formula & system & functional & remark & formation energy relative to 0.5 perovskite CaTiO₃ + 0.5 perovskite CaHfO₃ [meV per formula unit] \\
\hline
CaTiO₃–CaHfO₃ perovskite superlattice with (111) orientation & 1/1 cation-layer stacking, stress-free & DFT (LDA) & not checked against measurements & 62.8 \\